Calculated properties

When NiVSbO6 (Cc) is calculated with PBEsol (remark: not the ground state), the net moment is 0.22 μB/atom.
We ran r2SCAN+rVV10 on PdNiSi2 (P2_1/m, monoclinic) (remark: doubtful: the k-mesh, or the interpolation on it, may be too coarse) and found that its density of states within about 0.2 eV of the Fermi level is 0.305 states/eV per atom.
When Sr5Bi3 (P63/mcm) (+0.75% uniaxial strain along [11-20]) is calculated with PET-OMat-S (machine-learned potential), the energy relative to the unstrained cell is 0.394 meV/atom and the uniaxial stress, positive in tension is 0.433 GPa.
We ran PBE on CdMn2ZnSe4 (Pm, monoclinic) (+3% biaxial strain in the (100) plane, other dimensions held) and found that its largest spin moment on one atom is 4.152 μB and its mean in-plane stress, positive in tension is 3.098 GPa.
When Ge3C (P-4m2, tetragonal) is calculated with PBEsol, the bulk modulus is 102 GPa.
When Mg3CdZn2O6 (Cm, monoclinic) (-1% biaxial strain in the (001) plane) is calculated with LAK, the mean electron mass is 0.30 m_e.
We ran PBE+D3(BJ) on SnSSe (P3m1) (+1.2% uniaxial strain along [1-100]) and found that its volume is 24.1 Å³/atom.
We ran PBEsol on Mg2ZnO3 (P-3m1, trigonal) (-3% uniaxial strain along [0001]) and found that its mean transverse strain is 0.691 %.
When CsAgF2 (P4/mmm, tetragonal) is calculated with PET-OMat-S (machine-learned potential), the volume is 22.6 Å³/atom.
When LaRe2SiC (Cmcm, orthorhombic) is calculated with PW91 (remark: doubtful: it includes the strain energy of another functional's geometry), the energy of formation is -0.44 eV/atom.
We ran PBE on Ba2SrTi3O9 (Cmmm) (at 20 GPa) and found that its mean electron mass is 0.52 m_e.
We ran PET-OMAD-S (machine-learned potential) on Ta2NbSi3C6 (P3m1) and found that its energy of formation is 0.04 eV/atom.
We ran LDA (VWN) on WMoSe2Te2 (P3m1) and found that its theoretical band gap is 0.38 eV.
When Al2PAs (P3m1) (+0.75% biaxial strain in the (0001) plane) is calculated with GFN1-xTB (tight binding), the volume is 21.7 Å³/atom.
When InGaPAs (Pmm2) is calculated with r²SCAN, the volume is 24.2 Å³/atom.
We ran PBEsol on an atomically thin sheet of TiSeTe (on the lattice of HfSeTe) (remark: doubtful) and found that its density of states within about 0.2 eV of the Fermi level is 0.286 states/eV per atom.